crystal	symmetry	functional	energy of Co²⁺'s ⁴T1(F) band [eV]	energy of Co²⁺'s ⁴T1(P) band [eV]
HgCdPI	Pmma	NEVPT2	0.559	2.20